When H₃Si-SnH₃ bond activation by insertion of SiCl₂ is calculated with CCSD(T) (PySCF, basis: cc-pV(T+d)Z, threshold: 3e-05), the E(TS) − E(separated reactants) for insertion is 71.08 kJ/mol.